Simulation summary

crystal & symmetry & case & theory & remark & result \\
\hline
moganite (silicon dioxide) & - & bromine substitutional on oxygen (site 1 of 3), 1-in-24 replacement & PBEsol & doubtful: the cell isn't fully relaxed & net μ$_{spin}$ per cell 1 μB; largest single-site spin moment (m$_{max}$) 0.135 μB \\
NbCuK$_{2}$S$_{4}$ & Fddd & lead substitutional on copper, 1-in-4 replacement & PBEsol & - & net μ$_{spin}$ per cell 1 μB; largest single-site spin moment (m$_{max}$) 0.166 μB \\
MgLa2SiO6 & R-3 & Ga substituting for Si, 1 in 4 & r²SCAN+rVV10 & - & net μ$_{spin}$ per cell 0.967 μB; largest single-site spin moment (m$_{max}$) 0.047 μB \\
CsLiMnTe2 & I-4m2 & neutral Mn interstitial, 45-atom cell & r²SCAN & not the ground state & net μ$_{spin}$ per cell 48 μB; largest single-site spin moment (m$_{max}$) 4.546 μB \\
Co2Pd & P-62m & neutral Pd vacancy, 36-atom cell & optPBE-vdW & doubtful & net μ$_{spin}$ per cell 46.54 μB \\
PtCuF$_{6}$ & P$\bar{1}$ & chromium substitutional on copper (site 1 of 2), 1-in-6 replacement & PBEsol+U & - & net μ$_{spin}$ per cell 7 μB; largest single-site spin moment (m$_{max}$) 2.832 μB \\
ZrSHBr & - & neutral Br vacancy in a sheet, 48-atom cell & r²SCAN+rVV10 & - & net μ$_{spin}$ per cell 1 μB; largest single-site spin moment (m$_{max}$) 0.080 μB \\
GaIn$_{7}$P$_{2}$As$_{6}$ & Pmm2 & neutral arsenic-site vacancy (site 3 of 4), calculated in a cell of 32 atoms & r²SCAN & doubtful: the moment doesn't fit the electron count, so bands are partly filled on this k-mesh & net μ$_{spin}$ per cell 0.530 μB; largest single-site spin moment (m$_{max}$) 0.061 μB \\
stannite-type copper zinc tin sulfide & - & titanium substitutional on copper, 1-in-8 replacement & BEEF-vdW & doubtful: the moment doesn't fit the electron count, so bands are partly filled on this k-mesh & net μ$_{spin}$ per cell 1.535 μB; largest single-site spin moment (m$_{max}$) 1.161 μB \\
Sb$_{2}$Se$_{2}$Te & R$\bar{3}$m & vanadium substitutional on antimony, 1-in-14 replacement & PBEsol & - & net μ$_{spin}$ per cell 2 μB; largest single-site spin moment (m$_{max}$) 2.536 μB \\
MnCuTlSe$_{2}$ & I$\bar{4}$m2 & aluminum substitutional on manganese, 1-in-5 replacement & GAM & not the ground state & net μ$_{spin}$ per cell 19 μB; largest single-site spin moment (m$_{max}$) 4.202 μB \\
gillardite (H$_{6}$Cu$_{3}$NiO$_{6}$Cl$_{2}$) & - & neutral oxygen-site vacancy, calculated in a cell of 36 atoms & r²SCAN & - & net μ$_{spin}$ per cell 8 μB; largest single-site spin moment (m$_{max}$) 1.691 μB \\